* NbHf3CN2 [Imm2], (100) surface, 11.1 Å film: HSE06 (remark: doubtful: it includes the strain energy of another functional's geometry) surface energy 1.68 J/m²
* tantalum niobium vanadium carbide TaNb2VC2 [P3m1], (11-20) surface, 9.2 Å film: MACE-MPA-0 (machine-learned potential) surface energy 2.84 J/m²
* barium platinum silicide BaPt4Si4 [I4/m], (100) surface, 8.4 Å film: HSE06 (remark: doubtful: it includes the strain energy of another functional's geometry) surface energy 1.30 J/m²
* Mg-Y-Ni compound Mg2YNi [Cmcm], (010) surface, 9.9 Å film: HSE06 (remark: doubtful: it includes the strain energy of another functional's geometry) surface energy 0.94 J/m²
* lanthanum platinum arsenide LaPtAs [I4_1md], (110) surface, 4.5 Å film: PET-OMat-S (machine-learned potential) surface energy 0.87 J/m²
* Ni2Zr2Ge3 [Cmcm], (110) surface, 7.6 Å film: MACE-MPA-0 (machine-learned potential) surface energy 1.71 J/m²
* titanium nickel silicide TiNiSi [P-62m], (10-10) surface, 10.5 Å film: HSE06 (remark: doubtful: it includes the strain energy of another functional's geometry) surface energy 2.76 J/m²
* AlInAsSb [Pmn2_1], (100) surface, 10.8 Å film: LDA (remark: doubtful: it includes the strain energy of another functional's geometry) surface energy 0.60 J/m²
* magnesium germanide Mg3Ge2 [P4_32_12], (100) surface, 8.0 Å film: r2SCAN (remark: doubtful: it includes the strain energy of another functional's geometry) surface energy 0.63 J/m²
* Ti-Mn-Cu compound Ti5Mn4Cu [P4/mmm], (110) surface, 8.4 Å film: PET-OMat-S (machine-learned potential) surface energy 2.09 J/m²
* Nb-Fe-In compound NbFe2In [Fm-3m], (110) surface, 4.3 Å film: LDA (remark: doubtful: it includes the strain energy of another functional's geometry) surface energy 2.41 J/m²
* lead cadmium zinc selenide PbCdZn2Se4 [I-4], (100) surface, 15.3 Å film: r2SCAN surface energy 0.31 J/m²
* Ir-Ni compound Ir3Ni [Pmmm], (110) surface, 8.7 Å film: HSE06 (remark: doubtful: it includes the strain energy of another functional's geometry) surface energy 2.51 J/m²
* nickel silicide Ni5Si2 [Cccm], (110) surface, 10.0 Å film: LDA (remark: doubtful: it includes the strain energy of another functional's geometry) surface energy 2.27 J/m²
* BaMgO2 [P4/nmm], (100) surface, 7.8 Å film: HSE06 surface energy 0.88 J/m²
* CdZn4Te5 [Cm], (010) surface, 4.3 Å film: PBEsol surface energy 0.26 J/m²